DFT results

bare (111) surface of cubic bixbyite In2O3, surface O atom (bonded to 3 In, and to Hf of the adsorbate; 0.3 Å below the adsorbate-free surface's top heavy atom) beside intact adsorbed Hf(NEtMe)4, coverage 0.56 per nm² by r²SCAN on r²SCAN+rVV10 geometries → net Bader charge of the oxygen atom in the ground state -1.31 e, Bader charge on O in the core-hole state, including the charge of the hole -0.83 e
α-cristobalite SiO2 (101) with a trimethylsiloxy grafting density of 2.4 nm⁻² and a surface OH density of 2.4 nm⁻², C atom (in a molecule with no bond to the surface; bonded to 3 H and N; one of 4 alike) of intact adsorbed Hf(NEtMe)4, coverage 0.61 per nm² by PBEsol ΔSCF on r²SCAN+rVV10 geometries (remark: not checked against measurements; one of several forms of this termination) → core-level C 1s binding-energy shift relative to C bonded to 3 H and N in gaseous Hf(NEtMe)4, a mean over 4 such atoms -0.88 eV
a-Si2N2O with coverages of 1.7 nm⁻² for NH2, 3.4 nm⁻² for OH and 3.4 nm⁻² for NH, etch step (*NH)(*O)SiF2 + HCl(g) → (*O)SiClF2···*NH2 (HCl adding across the Si-N back bond; once the site has reacted with 1 HF), at the Si that starts bonded to F at 1.58, F at 1.60, O at 1.62 and N at 1.68 Å, 1.18 nm² cell by transition-state theory on rev-vdW-DF2//r²SCAN+rVV10 (remark: r2SCAN+rVV10 missed its lab check on barriers; a higher saddle may lie on the way; a proton is already shared or passed in the adsorbed state; its edge-sharing tetrahedra may be unusually reactive; one patch of a glass that a learned potential made; one site of one small amorphous model; other bonds change too; the saddle covers only a later part of the step; the surface is metastable, as it has a lower form) → log10 of the rate constant in s⁻¹ for passage from the adsorbed state through the TS at 25 °C -0.5, log10 of the rate constant in s⁻¹ for passage from the adsorbed state through the TS at 250 °C 5.1, log10 of the rate constant in s⁻¹ for passage from the adsorbed state through the TS at 600 °C 8.1
antiparallel bilayer of GaSe-type AlS on HfS2 sliding from AbC AccA to AbC BaaB stacking, sites lettered from the bottom, anions in capitals, strained to a common lattice by optB86b-vdW (remark: not checked against measurements) → lattice parameter a 3.586 Å, change in the electrostatic potential jump, upper minus lower vacuum -47.5 mV, switchable out-of-plane polarization P_2D (half the absolute change in dipole per area) 0.210 pC/m, theoretical interfacial shear strength for sliding out of AbC AccA stacking 352 MPa
amorphous phase of In-Ga-Zn-O with 1:2:1 cation stoichiometry, Zn atom (neighbours O at 1.90, 1.93, 2.01 and 2.13 Å; nearest metal Ga at 2.96 Å; 6.19 Å from the defect) at an O vacancy holding one H (charge 0; as H on metal; the missing O was bonded to 1 In and 2 Ga; nearest metals Ga at 1.8 Å, Ga at 2.3 Å, Ga at 3.1 Å, In at 3.4 Å and Ga at 3.5 Å) by HSE06 on r²SCAN geometries (remark: not checked against measurements; a learned potential made the glass; the isotropic part lacks core polarization; this form is never the stable one in HSE06) → a_iso(⁶⁷Zn) 11.4 MHz, ⁶⁷Zn HFC tensor principal value of least magnitude 10.4 MHz, intermediate-magnitude principal value of the ⁶⁷Zn hyperfine tensor 10.9 MHz, principal ⁶⁷Zn hyperfine coupling constant of largest magnitude 12.9 MHz
amorphous Ga-Zn oxide (Ga:Zn = 5:1), Ga atom (neighbours O at 1.84, 1.84, 1.87 and 1.87 Å; nearest metal Ga at 2.92 Å; 2.0 Å from the defect) at an O vacancy (charge +2; the missing O was bonded to 3 Ga; nearest metals Ga at 1.8 Å, Ga at 2.0 Å, Ga at 2.4 Å, Ga at 3.2 Å and Ga at 3.2 Å) by r2SCAN (remark: not checked against measurements; a learned potential made the glass; without the cell's charged background, about 0.2 eV higher per unit of positive charge; with the core hole its sign may differ) → initial-state ΔBE(Ga 1s) vs. the Ga mean in the defect-free film 0.45 eV, change in the atom's initial-state Ga 1s binding energy on introducing the defect 0.25 eV
monoclinic ZrO2 in P21/c, Pt on Zr's site, charge +1, spin 1/2, about C1 symmetry, nucleus: Zr with 7 O at 2.03 to 2.38 Å, 2.38 Å from the atom with the most spin by HSE06 → N↑ − N↓ in the atom's Voronoi cell -0.006 electrons, l = 0 projected spin population in the atom's PAW sphere -0.001 electrons, Nd↑ − Nd↓ in the atom's PAW sphere -0.004 electrons
gas-phase dissociation P(OH)(OiPr)2 → P(OiPr)2 + OH by B2GP-PLYP-D3(BJ)//ωB97X-D3(BJ) (remark: not checked against measurements) → BDE(0 K) 4.37 eV
clean, distorted cubic TaN(100) surface, surface N atom (bonded to 4 Ta, and to Si of the adsorbate; 0.2 Å above the adsorbate-free surface's top heavy atom) beside intact adsorbed trisilylamine, coverage 0.65 per nm² by r²SCAN+rVV10 (remark: the thin slab distorts; the surface is metastable, as it has a lower form; at best metastable, as a reacted form is lower; a bond of the surface opens) → length of the shortest nitrogen–tantalum bond 2.21 Å, longest N–Ta bond length 2.30 Å, bond length between surface N and adsorbate Si 1.81 Å
amorphous InGaO_x (In/Ga = 2/1), Ga atom (with a share of the trapped electrons; neighbours O at 1.90, 1.96, 2.02 and 2.07 Å; nearest metal In at 2.71 Å; 4.5 Å from the defect) at interstitial H (charge -1; as a hydroxyl; nearest metals Ga at 2.3 Å, Ga at 2.4 Å, In at 2.6 Å, In at 2.8 Å and Ga at 3.0 Å) by LAK ΔSCF on r²SCAN geometries (remark: not checked against measurements; a learned potential made the glass; it may ionize in a larger cell; metals trap two of the electrons, and in HSE06 such forms are almost never as stable as charge +1; includes a lasting rearrangement of the glass; without the cell's charged background, about 0.2 eV higher per unit of positive charge) → Ga 2p XPS binding energy shift vs. the mean over Ga atoms in the defect-free film -0.49 eV
otherwise H-passivated (111) surface of Si, band of the symmetric Ge-H stretch of GeH3 bonded to Si (2 modes per cell) at the reacting site after the step Ge2H6(g) → GeH3* + GeH3* (at two neighbouring top atoms (bare Si and bare Si)), 1.2 nm² cell by rev-vdW-DF2 (remark: not checked against measurements; the product may have lower forms) → out-of-plane IR intensity per cell 50 km/mol
Ru in #194, C-F pair, with C interstitial and F substituting off-center for Ru,, 96-site supercell, 4.79 Å apart, sharing no host neighbours, C beside 6 Ru, F beside 3 Ru by RPBE on rescaled r²SCAN geometries (remark: not checked against measurements; may include binding to the vacancy beside F; the interaction reaches far, so further shells and periodic images may matter) → binding energy (positive for attraction) 0.148 eV
Mo2C in Pbcn, Ga on C's site, rich limits set by the pure elements or spontaneous vacancies, ignoring other compounds by PBEsol on r²SCAN geometries (remark: not checked against measurements) → dissolution energy of Ga from bulk Ga (Mo-rich) 4.05 eV, dissolution energy of Ga from bulk Ga (C-rich) 4.66 eV
amorphous phase of In-Ga-Zn-O with 5:1:6 cation stoichiometry, O atom (bonded to 2 In, 1 Ga and 1 Zn at 1.88 to 2.25 Å), defect-free, quenched sample 6 by r²SCAN with semicore states (remark: such values missed their lab check; a learned potential made the glass; the sign means little, as η is near 1) → electric quadrupole coupling constant C_Q of the O-17 nucleus 1.80 MHz
H* + Ni(CH3)Cl* → CH4* + NiCl* on Al-terminated NiAl(100) by r²SCAN+rVV10//rev-vdW-DF2 (remark: the same calculation in rev-vdW-DF2 missed its lab check) → barrier height from the separately adsorbed reactants 1.15 eV
antipolar Pbca-Hf0.5Zr0.5O2 with 3.12% of the host cations replaced by yttrium and 3.12% by phosphorus, stress-free, one quasi-random Hf15Zr15YPO64 cell by LDA (remark: not checked against measurements) → ΔE vs. Pca2_1 1.1 meV per formula unit
bare NiSi(010), in the setting Pnma, whose b is the shortest axis, surface Si atom (bonded to 4 Ni and Si, and to N of the adsorbate; 0.2 Å above the adsorbate-free surface's top heavy atom) beside intact adsorbed Ta(NMe2)5, coverage 0.44 per nm² by r²SCAN on r²SCAN+rVV10 geometries (remark: the thin slab distorts; the surface is metastable, as it has a lower form; at best metastable, as a reacted form is lower) → net Bader charge of the silicon atom in the ground state 0.72 e, Bader charge on Si in the core-hole state, including the charge of the hole 0.03 e
clean amorphous InGaZnO4 surface, reaction SiH(NMe2)3 → SiH(NMe2)2* + NMe2* (dissociative adsorption), 1.16 nm² cell by r²SCAN+rVV10 (remark: one patch of a glass that a learned potential made; so low a frequency is only rough) → lower limit of the transition-state imaginary vibrational frequency 77 1/cm
Be/Si co-doped rocksalt AlN with 16.7% Be and 16.7% Si on the cation sites, stress-free, one quasi-random Al32Be8Si8N48 cell by LDA (remark: the same calculation in HSE06 missed its lab check) → theoretical VBM–CBM gap (counting any defect levels) 3.93 eV
cluster of 4 Fe atoms on Pt(111), lowest form found, unreacted with the surface by RPBE (remark: the same calculation in r2SCAN+rVV10 missed its lab check) → per-atom dissociation energy of the supported cluster into isolated adatoms -0.02 eV, reaction energy for cluster(N) → cluster(N−1) + isolated adatom, all adsorbed 0.04 eV, E/atom above the bulk metal 0.39 eV, per-atom atomization energy of the supported cluster, to free atoms and the bare surface 3.88 eV, dissociation energy into adsorbed 2-atom and 2-atom clusters 0.24 eV
amorphous In-Ga-Zn oxide (In:Ga:Zn = 3:1:1), O atom (bonded to 2 In, 1 Ga and 1 Zn; 2.87 Å from the defect) at an O vacancy (charge 0; the missing O was bonded to 1 In and 2 Ga; nearest metals In at 1.5 Å, Ga at 1.6 Å, Ga at 2.4 Å, Zn at 2.7 Å and In at 3.4 Å) by r2SCAN (remark: not checked against measurements; a learned potential made the glass; with the core hole its sign may differ) → initial-state ΔBE(O 1s) vs. the O mean in the defect-free film 0.41 eV, change in the atom's initial-state O 1s binding energy on introducing the defect 0.04 eV
free-standing HfO2 slab (parent phase: antipolar orthorhombic Pbca, orientation: (100), cation layers: 6), indexed on a 10.0 × 5.2 × 5.0 Å cell, at -1.5% biaxial strain, bare by HSE06 on r²SCAN+rVV10 geometries (remark: not checked against measurements; it may have no barrier to the lower form; only metastable) → surface energy σ (mean of both faces, relative to the equally strained crystal) 2.02 J/m2, energy above the unstrained bulk P21/c phase 616.3 meV per cation, absolute value of the vacuum-level discontinuity across the film 0.35 eV
pristine (111) facet of Al, ordered monolayer of the sulfonic acid C8H18O3S (R-SO3H → RSO3* + ½ H2, R = octyl), 4.15 molecules per nm², 2 per cell by rev-vdW-DF2 (remark: this kind of calculation missed its lab check; such tilts were far too large) → average angle between the molecular tails and the surface normal 37 degrees
Co interstitial in a-Y2Si2O7, Fermi level at mid-gap by DD-PBE0 on r²SCAN geometries (remark: not checked against measurements; a learned potential made the glass) → thermodynamically stable charge state 2 e